According to TASK on r2SCAN geometries, c-SrTiO₃:Sb (Pm-3m) with Sb_Ti on 12.5% of Ti sites, 2.1×10²¹ cm⁻³ (periodic array of neutral dopants, at the undoped r2SCAN lattice, no spin-orbit coupling) (remark: the same calculation in HSE06 missed its lab check; forms that distort the whole host were lower) has a calculated ΔEg (undoped host, same electron density, jellium background) of 0.203 eV, an electron optical effective mass (undoped host, same electron concentration, jellium background) of 0.807 mₑ and an unscreened plasma energy ħω_p of the undoped host at the same electron density in jellium of 1.89 eV.
At the r2SCAN level, an O vacancy in a stack of monoclinic HfO₂(010) sandwiched between Mo(110) electrodes (9.2 Å from the electrode's outer plane at interface 1, in the monoclinic HfO2, at a site bonded to 4 Hf, 9.4×10¹³ per cm²) (remark: one site in one model) shows a charge state q(EF = EF,electrode) of 0.00 e, a defect-induced gain in Bader electrons of the electrode of 0.00 and a shortest Hf···Hf distance across the vacancy site of 3.39 Å.
At the RPBE level, a single Hf adatom at a close-packed step of Al(100) (remark: the same calculation in r2SCAN+rVV10 missed its lab check on barriers; the adatom is metastable, as it's lower once it enters or rearranges the surface; it may sink or react before it hops) shows an activation energy for adatom hopping along the foot of the step of 0.230 eV, an energy barrier for an adatom at the upper step edge to hop down to the lower terrace of 1.568 eV and an Ea for step descent by exchange (initial state at the upper step edge) of 0.063 eV.
According to HSE06 (relaxed in HSE06), hydrogen interstitial (H_i) in a-In-Mg-Zn-O with In:Mg:Zn = 3:1:2 (remark: a learned potential made the glass; not checked against measurements) has a σ_sites of the minimum single-hop proton hopping barrier to another O, q = +1 of 0.23 eV.